Calculated properties

crystal, symmetry, case, method, remark, result
BaCaMgSbP, Cmc21, "Li on Ca's site, in the growth that favours it most", r2SCAN+rVV10 with HSE06 band edges, further charges may be stable, "defect formation energy ΔH_D,q (q = 0, E_F = E_V) 1.88 eV; defect formation energy ΔH_D,q (q = -1, E_F = E_V) 1.97 eV"
HfTiN, Cmmm, "(010) surface, ending in Hf over Ti2N2", DFT (r2SCAN), -, γ_surf 2.80 J/m^2
cubic K2LiGaF6, "Fm-3m, no. 225", vacant Li site, DD-RSH-CAM, further charges may be stable, (+1/-1) CTL above the VBM 3.85 eV; (+1/-1) CTL below the CBM 9.60 eV
orthorhombic ZrSn2, "Fddd, no. 70", dilute Mn dopant, DFT (r2SCAN), it replaces Sn; with a chemical potential of -0.11 eV for the replaced atom, ΔH_sol (elemental solute reference) 0.81 eV
monoclinic Cu2HgGeSeS3, "Cm, no. 8", "(110) facet, top layer a half layer of Hg, then S, from the bulk band edges", DFT (r2SCAN), -, ionization potential 5.06 eV
hexagonal barium telluride, "P6_3/mmc, no. 194", Na incorporated on the Ba sublattice, r2SCAN+rVV10 with HSE06 band edges, further charges may be stable, (0/-1) CTL above the VBM 0.20 eV; (0/-1) CTL below the CBM 1.81 eV
tetragonal LiBeP, "P4/nmm, no. 129", antisite Be on the Li sublattice, r2SCAN with HSE06 band edges, -, (+1/0) CTL above the VBM 1.60 eV; (+1/0) CTL below the CBM 0.17 eV
Zn2SeS, R3m, interstitial S, hybrid DFT (HSE06), -, (+1/0) CTL above the VBM 0.22 eV; (+1/0) CTL below the CBM 2.39 eV
rhombohedral SrNi(SeO4)2, "R-3, no. 148", "(0001) facet, top layer a half layer of Sr, then O", r2SCAN+U, -, γ_surf 0.54 J/m^2
gallium nitride, -, vacancy-Li pair (Va_N–Li_Ga), hybrid DFT (HSE06), -, net spin magnetic moment m_s at defect charge +1 0 μ_B; net spin magnetic moment m_s at defect charge -1 0 μ_B
NaYO2, C2/c, "(110) surface, ending in Na over O, from the bulk band edges", DFT (r2SCAN), -, ionization potential 4.71 eV
rhombohedral HfNb3O6, "R-3, no. 148", "(21-34) facet, top layer HfNb3O6, then HfNb3O6", DFT (r2SCAN), -, tensile surface stress τ averaged over in-plane directions 1.5 N/m
BaSrZn2, R3m, -, r2SCAN+rVV10, -, net spin moment 0.03 Bohr magnetons per atom
hexagonal W2Se3S, "P-6m2, no. 187", "(0001) facet, top layer S, then W, from the bulk band edges", r2SCAN+rVV10, -, CBM depth below vacuum 4.53 eV
cubic LaPrMgPb, "F-43m, no. 216", "neutral vacant Pb site, at the Pb-rich extreme", DFT (r2SCAN), -, formation energy without structural relaxation 2.75 eV
orthorhombic CuInHfS4, "Imma, no. 74", "Mg incorporated on the In sublattice, under the most favorable growth conditions for the defect", r2SCAN with HSE06 band edges, -, "defect formation energy ΔH_D,q (q = 0, E_F = E_V) 0.77 eV; defect formation energy ΔH_D,q (q = -1, E_F = E_V) 0.79 eV"